Computed values

Crystal, Space group, Case, Theory, Remark, Surface energy [J/m²]
La3Pt2In3, P-62m, "(10-10) surface, 6.7 Å film", GGA-PBEsol, -, 1.2
CaMg3 intermetallic, P6_3/mmc, "(10-11) slab, 3.9 Å film", GGA-PBEsol, -, 0.7
Sc3NiAu2 intermetallic, P-3m1, "(10-10) slab, 4.0 Å film", SevenNet-0 (machine-learned potential), -, 1.0
W3Cr2, P4/mmm, "(001) surface, 7.6 Å film", r²SCAN, -, 4.3
WIrCo2 intermetallic, Cmcm, "(010) slab, 8.9 Å film", MACE-MPA-0 (machine-learned potential), -, 3.0
BaTlAs (barium thallium arsenide), P3m1, "(11-20) slab, 9.2 Å film", r²SCAN, -, 0.5
YbAgBi intermetallic, P6_3mc, "(10-10) slab, 8.3 Å film", GGA-PBEsol, -, 0.9
ordered AgCl0.5Br0.5 (010) surface, Fmm2, 5.9 Å film, HSEsol, doubtful: it includes the strain energy of another functional's geometry, 0.1